compound & case & theory & remark & Arrhenius activation energy of molecular desorption (250 °C) [eV] & log10 of the rate constant of molecular desorption in s⁻¹ (150 °C) & log10 of the rate constant of molecular desorption in s⁻¹ (250 °C) & log10 of the rate constant of molecular desorption in s⁻¹ (350 °C) \\
\hline
amorphous SiO2 with 4.1 OH per nm² & Hf(NO3)4 adsorbed on a full inhibitor layer of acetic acid (bound by AcOH + OH* → C2H3O2* + H2O; 3.4 per nm²), less one molecule per cell,, 1.45 nm² cell & transition-state theory on HSE06-D3(BJ)//r2SCAN+rVV10 & not checked against measurements; one patch of a glass that a learned potential made; the slab has a lower form; with estimated vibrations & 1.22 & 5.3 & 8.1 & 10.0 \\